Relaxed structures from a DFT study of the reaction GeH3SiH3(g) + H* → GeH3* + SiH4(g) (exchange with a surface group; the molecule's Ge atom gives one of its own H atoms to the leaving group, and takes the surface's) at a surface Ge atom on H-covered Ge(001)-2×1

They can include metastable forms and reference structures, such as a clean host or a free molecule. Learned potentials proposed many of the starting structures, and made any amorphous part.

A slab (Ge113H54Si), relaxed in r2SCAN+rVV10 with the first 64 atoms held:
168
Lattice="16.001 0 0 0 16.001 0 0 0 27.5" pbc="T T F"
H 2 0.829 6
H 6 0.829 6
H 10.001 0.829 6
H 14.001 0.829 6
H 2 3.171 6
H 6 3.171 6
H 10.001 3.171 6
H 14.001 3.171 6
H 2 4.829 6
H 6 4.829 6
H 10.001 4.829 6
H 14.001 4.829 6
H 2 7.171 6
H 6 7.171 6
H 10.001 7.171 6
H 14.001 7.171 6
H 2 8.83 6
H 6 8.83 6
H 10.001 8.83 6
H 14.001 8.83 6
H 2 11.172 6
H 6 11.172 6
H 10.001 11.172 6
H 14.001 11.172 6
H 2 12.83 6
H 6 12.83 6
H 10.001 12.83 6
H 14.001 12.83 6
H 2 15.172 6
H 6 15.172 6
H 10.001 15.172 6
H 14.001 15.172 6
Ge 2 2 7
Ge 6 2 7
Ge 10.001 2 7
Ge 14.001 2 7
Ge 2 6 7
Ge 6 6 7
Ge 10.001 6 7
Ge 14.001 6 7
Ge 2 10.001 7
Ge 6 10.001 7
Ge 10.001 10.001 7
Ge 14.001 10.001 7
Ge 2 14.001 7
Ge 6 14.001 7
Ge 10.001 14.001 7
Ge 14.001 14.001 7
Ge 0 2 8.414
Ge 4 2 8.414
Ge 8.001 2 8.414
Ge 12.001 2 8.414
Ge 0 6 8.414
Ge 4 6 8.414
Ge 8.001 6 8.414
Ge 12.001 6 8.414
Ge 0 10.001 8.414
Ge 4 10.001 8.414
Ge 8.001 10.001 8.414
Ge 12.001 10.001 8.414
Ge 0 14.001 8.414
Ge 4 14.001 8.414
Ge 8.001 14.001 8.414
Ge 12.001 14.001 8.414
Ge 4.032 0 9.823
Ge 7.968 0 9.823
Ge 12.031 0 9.822
Ge 15.97 0 9.822
Ge 4.033 4 9.824
Ge 7.967 4.001 9.824
Ge 12.03 3.999 9.82
Ge 15.971 3.999 9.82
Ge 4.032 8 9.824
Ge 7.968 8.001 9.824
Ge 12.031 8 9.822
Ge 15.97 8 9.822
Ge 4.033 12 9.823
Ge 7.967 12.001 9.823
Ge 12.031 12.001 9.82
Ge 15.971 12.002 9.82
Ge 2 0 11.15
Ge 10 0 11.15
Ge 2 3.999 11.148
Ge 10 3.999 11.148
Ge 2 12.002 11.148
Ge 10 12.002 11.147
Ge 2 8 11.151
Ge 10 8 11.15
Ge 6 0 11.323
Ge 14.001 0 11.319
Ge 6 4.003 11.326
Ge 14 3.996 11.313
Ge 6 8 11.325
Ge 14.001 8 11.317
Ge 6 11.998 11.326
Ge 14.001 12.005 11.313
Ge 2 2 12.513
Ge 10 2 12.513
Ge 2 5.998 12.512
Ge 9.999 5.998 12.512
Ge 2 10.003 12.511
Ge 10.001 10.003 12.51
Ge 2 14 12.513
Ge 10 14.001 12.513
Ge 6 2.001 12.787
Ge 14 1.999 12.78
Ge 6 6.004 12.794
Ge 14 5.994 12.77
Ge 6 9.997 12.792
Ge 14.001 10.007 12.77
Ge 6 14 12.786
Ge 14.001 14.001 12.78
Ge 0.117 1.999 14.071
Ge 3.881 2.001 14.075
Ge 8.12 2.002 14.075
Ge 11.884 1.999 14.071
Ge 0.11 5.993 14.061
Ge 3.877 5.998 14.081
Ge 8.122 5.999 14.081
Ge 11.889 5.993 14.061
Ge 0.11 10.008 14.061
Ge 3.877 10.002 14.078
Ge 8.124 10.002 14.078
Ge 11.89 10.008 14.061
Ge 0.117 14.001 14.071
Ge 3.881 13.999 14.075
Ge 8.12 14 14.075
Ge 11.884 14.001 14.071
Ge 0.75 0 15.332
Ge 3.245 -0.001 15.334
Ge 8.755 0 15.334
Ge 11.25 -0.001 15.333
Ge 0.747 4 15.332
Ge 3.242 3.998 15.34
Ge 8.758 3.999 15.341
Ge 11.253 3.999 15.333
Ge 0.719 8 15.314
Ge 3.206 8.001 15.318
Ge 8.793 8.002 15.318
Ge 11.281 8.001 15.314
Ge 0.748 12.001 15.333
Ge 3.243 12.001 15.339
Ge 8.757 12.002 15.338
Ge 11.253 12 15.333
H 6.002 9.648 16.55
H 5.997 6.206 16.621
H 0.212 -0.001 16.774
H 3.78 0 16.777
H 8.22 0 16.777
H 11.788 0 16.774
H 0.205 4.002 16.772
H 3.775 3.998 16.783
H 8.224 3.997 16.783
H 11.795 4.003 16.772
H 0.191 8 16.759
H 3.688 8.004 16.781
H 8.312 8.006 16.781
H 11.807 8.001 16.759
H 0.206 11.997 16.772
H 3.778 12.002 16.781
H 8.221 12.001 16.78
H 11.794 11.998 16.773
Ge 6.001 6.797 18.032
Si 5.998 9.172 17.96
H 4.788 9.71 18.632
H 7.203 9.714 18.639
H 7.242 6.269 18.749
H 4.767 6.266 18.758

A slab (Ge113H54Si), relaxed in r2SCAN+rVV10 with the first 64 atoms held:
168
Lattice="16.001 0 0 0 16.001 0 0 0 27.5" pbc="T T F"
H 2 0.829 6
H 6 0.829 6
H 10.001 0.829 6
H 14.001 0.829 6
H 2 3.171 6
H 6 3.171 6
H 10.001 3.171 6
H 14.001 3.171 6
H 2 4.829 6
H 6 4.829 6
H 10.001 4.829 6
H 14.001 4.829 6
H 2 7.171 6
H 6 7.171 6
H 10.001 7.171 6
H 14.001 7.171 6
H 2 8.83 6
H 6 8.83 6
H 10.001 8.83 6
H 14.001 8.83 6
H 2 11.172 6
H 6 11.172 6
H 10.001 11.172 6
H 14.001 11.172 6
H 2 12.83 6
H 6 12.83 6
H 10.001 12.83 6
H 14.001 12.83 6
H 2 15.172 6
H 6 15.172 6
H 10.001 15.172 6
H 14.001 15.172 6
Ge 2 2 7
Ge 6 2 7
Ge 10.001 2 7
Ge 14.001 2 7
Ge 2 6 7
Ge 6 6 7
Ge 10.001 6 7
Ge 14.001 6 7
Ge 2 10.001 7
Ge 6 10.001 7
Ge 10.001 10.001 7
Ge 14.001 10.001 7
Ge 2 14.001 7
Ge 6 14.001 7
Ge 10.001 14.001 7
Ge 14.001 14.001 7
Ge 0 2 8.414
Ge 4 2 8.414
Ge 8.001 2 8.414
Ge 12.001 2 8.414
Ge 0 6 8.414
Ge 4 6 8.414
Ge 8.001 6 8.414
Ge 12.001 6 8.414
Ge 0 10.001 8.414
Ge 4 10.001 8.414
Ge 8.001 10.001 8.414
Ge 12.001 10.001 8.414
Ge 0 14.001 8.414
Ge 4 14.001 8.414
Ge 8.001 14.001 8.414
Ge 12.001 14.001 8.414
Ge 4.03 -0.001 9.821
Ge 7.969 0 9.821
Ge 12.034 -0.001 9.82
Ge 15.97 0 9.822
Ge 4.031 4.001 9.823
Ge 7.969 4.001 9.823
Ge 12.031 4.001 9.823
Ge 15.969 4.001 9.823
Ge 4.031 8 9.823
Ge 7.969 8 9.823
Ge 12.031 7.999 9.823
Ge 15.969 8 9.823
Ge 4.03 12.001 9.821
Ge 7.969 12.001 9.822
Ge 12.034 12.002 9.82
Ge 15.97 12.001 9.822
Ge 2 0 11.149
Ge 2 12 11.15
Ge 10.003 12.004 11.144
Ge 10.003 15.998 11.144
Ge 2 4.001 11.15
Ge 10 4.004 11.151
Ge 2 7.999 11.151
Ge 10 7.998 11.151
Ge 14.001 0 11.32
Ge 6 4.003 11.322
Ge 14 4.001 11.321
Ge 6 7.999 11.322
Ge 14 7.999 11.321
Ge 5.999 12.001 11.318
Ge 14.002 12.001 11.319
Ge 5.999 15.999 11.317
Ge 2 2 12.513
Ge 10.006 1.997 12.504
Ge 2.001 6 12.516
Ge 9.995 6.001 12.523
Ge 2.001 10 12.513
Ge 10.006 10.004 12.504
Ge 2 14 12.512
Ge 10.001 14.001 12.511
Ge 5.996 1.999 12.777
Ge 14.001 1.999 12.782
Ge 5.999 6.002 12.792
Ge 13.998 5.999 12.786
Ge 5.997 10.002 12.779
Ge 14.002 10.002 12.78
Ge 5.999 14.001 12.781
Ge 14.001 14.001 12.782
Ge 0.118 1.999 14.072
Ge 3.882 2 14.073
Ge 8.119 1.992 14.051
Ge 11.883 1.998 14.07
Ge 0.116 5.999 14.073
Ge 3.881 5.999 14.081
Ge 8.113 6.003 14.092
Ge 11.88 5.999 14.079
Ge 0.117 10.001 14.071
Ge 3.882 9.999 14.075
Ge 8.12 10.009 14.053
Ge 11.884 10.003 14.069
Ge 0.118 14.001 14.072
Ge 3.882 14 14.072
Ge 8.118 14.001 14.07
Ge 11.882 14.001 14.071
Ge 0.752 -0.001 15.332
Ge 3.247 -0.001 15.332
Ge 8.752 0.002 15.327
Ge 11.246 0 15.331
Ge 0.751 3.999 15.333
Ge 3.246 3.997 15.338
Ge 8.752 3.982 15.319
Ge 11.245 3.994 15.337
Ge 0.748 8.001 15.331
Ge 3.242 8.001 15.337
Ge 8.758 8.022 15.323
Ge 11.251 8.006 15.334
Ge 0.752 12.001 15.333
Ge 3.247 12 15.334
Ge 8.752 12 15.328
Ge 11.247 12.001 15.331
H 6.161 5.924 16.69
H 0.216 -0.001 16.774
H 3.784 -0.001 16.774
H 8.211 0.01 16.768
H 11.781 0.001 16.774
H 8.198 3.92 16.754
H 0.213 3.997 16.775
H 3.778 3.993 16.781
H 11.773 3.989 16.782
H 0.21 8.002 16.773
H 3.768 8.004 16.782
H 11.78 8.012 16.778
H 8.222 8.084 16.763
H 0.215 12 16.774
H 3.782 12.002 16.776
H 8.213 11.992 16.768
H 11.782 12 16.774
H 9.558 6.043 17.907
Ge 6.344 6.232 18.176
H 6.021 7.709 18.387
Si 8.536 5.747 18.944
H 5.315 5.412 18.952
H 8.649 4.319 19.328
H 8.819 6.586 20.138

A slab (Ge113H54Si), relaxed in r2SCAN+rVV10 with the first 64 atoms held:
168
Lattice="16.001 0 0 0 16.001 0 0 0 27.5" pbc="T T F"
H 2 0.829 6
H 6 0.829 6
H 10.001 0.829 6
H 14.001 0.829 6
H 2 3.171 6
H 6 3.171 6
H 10.001 3.171 6
H 14.001 3.171 6
H 2 4.829 6
H 6 4.829 6
H 10.001 4.829 6
H 14.001 4.829 6
H 2 7.171 6
H 6 7.171 6
H 10.001 7.171 6
H 14.001 7.171 6
H 2 8.83 6
H 6 8.83 6
H 10.001 8.83 6
H 14.001 8.83 6
H 2 11.172 6
H 6 11.172 6
H 10.001 11.172 6
H 14.001 11.172 6
H 2 12.83 6
H 6 12.83 6
H 10.001 12.83 6
H 14.001 12.83 6
H 2 15.172 6
H 6 15.172 6
H 10.001 15.172 6
H 14.001 15.172 6
Ge 2 2 7
Ge 6 2 7
Ge 10.001 2 7
Ge 14.001 2 7
Ge 2 6 7
Ge 6 6 7
Ge 10.001 6 7
Ge 14.001 6 7
Ge 2 10.001 7
Ge 6 10.001 7
Ge 10.001 10.001 7
Ge 14.001 10.001 7
Ge 2 14.001 7
Ge 6 14.001 7
Ge 10.001 14.001 7
Ge 14.001 14.001 7
Ge 0 2 8.414
Ge 4 2 8.414
Ge 8.001 2 8.414
Ge 12.001 2 8.414
Ge 0 6 8.414
Ge 4 6 8.414
Ge 8.001 6 8.414
Ge 12.001 6 8.414
Ge 0 10.001 8.414
Ge 4 10.001 8.414
Ge 8.001 10.001 8.414
Ge 12.001 10.001 8.414
Ge 0 14.001 8.414
Ge 4 14.001 8.414
Ge 8.001 14.001 8.414
Ge 12.001 14.001 8.414
Ge 4.032 0 9.823
Ge 7.969 0 9.823
Ge 12.032 0 9.823
Ge 15.969 0 9.823
Ge 4.031 4 9.822
Ge 7.968 4 9.822
Ge 12.033 4 9.821
Ge 15.97 4 9.822
Ge 4.032 8.001 9.823
Ge 7.969 8.001 9.823
Ge 12.032 8 9.823
Ge 15.969 8.001 9.823
Ge 4.031 12.001 9.823
Ge 7.968 12.001 9.822
Ge 12.032 12.001 9.822
Ge 15.97 12.001 9.823
Ge 2 0 11.15
Ge 10 0 11.15
Ge 2 4 11.15
Ge 10.001 3.998 11.146
Ge 2 12 11.15
Ge 10 12.002 11.147
Ge 2 8.001 11.15
Ge 10 8.001 11.151
Ge 6 0 11.321
Ge 14 0 11.321
Ge 5.999 4 11.32
Ge 14.001 3.999 11.32
Ge 6.001 8.001 11.321
Ge 14 8.001 11.321
Ge 6 12.001 11.32
Ge 14.001 12.001 11.32
Ge 2 2 12.513
Ge 10.001 2.001 12.513
Ge 2 6 12.513
Ge 10.001 5.996 12.509
Ge 2 10.001 12.514
Ge 10 10.004 12.512
Ge 2 14.001 12.513
Ge 10 14.001 12.512
Ge 6.001 2 12.783
Ge 14 2 12.784
Ge 5.999 6 12.782
Ge 14.001 5.999 12.782
Ge 6 10.001 12.783
Ge 14 10.001 12.783
Ge 6 14.001 12.783
Ge 14 14 12.783
Ge 0.118 2 14.073
Ge 3.882 2 14.073
Ge 8.119 2.002 14.073
Ge 11.882 2.001 14.074
Ge 0.117 6 14.073
Ge 3.882 6 14.073
Ge 8.119 5.995 14.066
Ge 11.882 5.996 14.068
Ge 0.118 10.001 14.073
Ge 3.882 10 14.073
Ge 8.119 10.005 14.073
Ge 11.881 10.004 14.072
Ge 0.117 14.001 14.073
Ge 3.882 14 14.073
Ge 8.119 14 14.072
Ge 11.882 14 14.072
Ge 0.752 0 15.334
Ge 3.247 -0.001 15.334
Ge 8.752 0 15.333
Ge 11.248 -0.001 15.333
Ge 0.752 4 15.334
Ge 3.247 4 15.334
Ge 8.753 4.001 15.338
Ge 11.248 4.001 15.339
Ge 0.752 8 15.334
Ge 3.248 8 15.334
Ge 8.751 7.997 15.321
Ge 11.251 7.998 15.323
Ge 0.752 12.001 15.334
Ge 3.248 12.001 15.335
Ge 8.752 12.003 15.339
Ge 11.248 12.003 15.339
H 0.216 -0.001 16.776
H 3.783 0 16.776
H 8.217 -0.001 16.775
H 11.783 -0.001 16.775
H 0.216 3.999 16.776
H 3.783 4.001 16.776
H 8.209 4.001 16.777
H 11.789 4.003 16.779
H 0.214 7.999 16.776
H 3.784 8.001 16.776
H 8.185 7.989 16.751
H 11.814 7.997 16.754
H 0.215 12 16.776
H 3.784 12.001 16.776
H 8.208 12.008 16.778
H 11.791 12.009 16.778
H 10.062 9.906 17.797
H 9.885 6.192 18.055
Si 9.578 9.288 19.059
H 8.097 9.36 19.09
Ge 10.306 7.042 19.251
H 11.825 6.974 19.366
H 10.118 10.068 20.201
H 9.709 6.414 20.509

A slab (Ge113H50), relaxed in r2SCAN+rVV10 with the first 64 atoms held:
163
Lattice="16.001 0 0 0 16.001 0 0 0 27.5" pbc="T T F"
H 2 0.829 6
H 6 0.829 6
H 10.001 0.829 6
H 14.001 0.829 6
H 2 3.171 6
H 6 3.171 6
H 10.001 3.171 6
H 14.001 3.171 6
H 2 4.829 6
H 6 4.829 6
H 10.001 4.829 6
H 14.001 4.829 6
H 2 7.171 6
H 6 7.171 6
H 10.001 7.171 6
H 14.001 7.171 6
H 2 8.83 6
H 6 8.83 6
H 10.001 8.83 6
H 14.001 8.83 6
H 2 11.172 6
H 6 11.172 6
H 10.001 11.172 6
H 14.001 11.172 6
H 2 12.83 6
H 6 12.83 6
H 10.001 12.83 6
H 14.001 12.83 6
H 2 15.172 6
H 6 15.172 6
H 10.001 15.172 6
H 14.001 15.172 6
Ge 2 2 7
Ge 6 2 7
Ge 10.001 2 7
Ge 14.001 2 7
Ge 2 6 7
Ge 6 6 7
Ge 10.001 6 7
Ge 14.001 6 7
Ge 2 10.001 7
Ge 6 10.001 7
Ge 10.001 10.001 7
Ge 14.001 10.001 7
Ge 2 14.001 7
Ge 6 14.001 7
Ge 10.001 14.001 7
Ge 14.001 14.001 7
Ge 0 2 8.414
Ge 4 2 8.414
Ge 8.001 2 8.414
Ge 12.001 2 8.414
Ge 0 6 8.414
Ge 4 6 8.414
Ge 8.001 6 8.414
Ge 12.001 6 8.414
Ge 0 10.001 8.414
Ge 4 10.001 8.414
Ge 8.001 10.001 8.414
Ge 12.001 10.001 8.414
Ge 0 14.001 8.414
Ge 4 14.001 8.414
Ge 8.001 14.001 8.414
Ge 12.001 14.001 8.414
Ge 4.031 0 9.822
Ge 7.969 0 9.822
Ge 12.031 0 9.823
Ge 15.969 0 9.823
Ge 4.031 4 9.822
Ge 7.969 4 9.822
Ge 12.033 4 9.822
Ge 15.969 4.001 9.823
Ge 4.031 8 9.821
Ge 7.969 8.001 9.822
Ge 12.033 8.001 9.821
Ge 15.97 8.001 9.823
Ge 4.031 12.001 9.822
Ge 7.969 12.001 9.822
Ge 12.033 12.001 9.822
Ge 15.969 12.001 9.823
Ge 2 0 11.149
Ge 10 0 11.15
Ge 2 4.001 11.149
Ge 10.002 3.998 11.147
Ge 2 8 11.149
Ge 10.002 8.001 11.146
Ge 2 12.001 11.149
Ge 10.002 12.002 11.148
Ge 6 0 11.32
Ge 14 0 11.321
Ge 6 4 11.319
Ge 14 4.001 11.322
Ge 5.999 8.001 11.318
Ge 14.001 8 11.321
Ge 6 12.002 11.319
Ge 14 12 11.322
Ge 2 2 12.512
Ge 10 2 12.513
Ge 2.001 6.001 12.513
Ge 10.005 6 12.506
Ge 2 10 12.513
Ge 10.003 10.001 12.508
Ge 2 14.001 12.512
Ge 10 14.001 12.512
Ge 6 2 12.782
Ge 14 2.001 12.784
Ge 5.999 6 12.779
Ge 13.999 6.002 12.786
Ge 5.999 10.001 12.779
Ge 13.999 9.999 12.785
Ge 6 14.001 12.782
Ge 14 14 12.783
Ge 0.118 2.001 14.072
Ge 3.882 2 14.071
Ge 8.117 2.002 14.072
Ge 11.881 2.001 14.073
Ge 0.119 6.001 14.073
Ge 3.884 6 14.073
Ge 8.122 6.006 14.057
Ge 11.879 6.002 14.075
Ge 0.118 10.001 14.072
Ge 3.883 10.001 14.072
Ge 8.119 9.995 14.061
Ge 11.879 9.999 14.075
Ge 0.118 14.001 14.072
Ge 3.882 14 14.072
Ge 8.117 14 14.072
Ge 11.881 14 14.073
Ge 0.753 0 15.333
Ge 3.248 0 15.332
Ge 8.751 0 15.333
Ge 11.246 0 15.333
Ge 0.753 4 15.333
Ge 3.249 4 15.333
Ge 8.748 4.008 15.328
Ge 11.243 4.001 15.333
Ge 0.755 8.001 15.333
Ge 3.25 8.001 15.334
Ge 8.729 7.999 15.349
Ge 11.232 8.001 15.337
Ge 0.753 12.001 15.333
Ge 3.249 12 15.333
Ge 8.748 11.995 15.328
Ge 11.243 12.001 15.333
H 0.217 0 16.775
H 3.784 0.001 16.775
H 8.215 0 16.775
H 11.782 0 16.776
H 0.218 4 16.776
H 3.785 4.001 16.775
H 8.213 4.012 16.771
H 11.777 4.003 16.776
H 0.219 8.001 16.776
H 3.787 8.002 16.776
H 11.763 8 16.781
H 0.218 12 16.775
H 3.784 12.001 16.776
H 8.213 11.995 16.771
H 11.776 12 16.776
Ge 7.743 7.975 17.563
H 6.749 6.819 17.658
H 6.993 9.282 17.81
H 8.802 7.803 18.648
